Simulation summary

[GGA-PBEsol] MgZn4SSe4 (space group I-4m2): hole mass (harmonic mean over directions) = 0.300 m_e, shear modulus (Hill average) = 25.29 GPa, Young's modulus (Hill average) = 66.96 GPa, elastic constant C11 = 106.3 GPa, elastic constant C12 = 30.67 GPa
[GGA-PBEsol] LaInF6 (space group R-3): lowest optical phonon at the zone centre (negative if imaginary) = 26.96 cm⁻¹, mean electronic relative permittivity = 2.083, long-wavelength refractive index (mean over directions) = 1.443, birefringence (extraordinary less ordinary index) = 0.001
[DFT-LDA] TiTaPdAl3 (space group Amm2): formation energy = -0.48 eV per atom
[r2SCAN+SOC] HgZnSTe (space group I212121), +1.5% strain along [001], no Poisson relaxation: computed smallest direct gap = 0.499 eV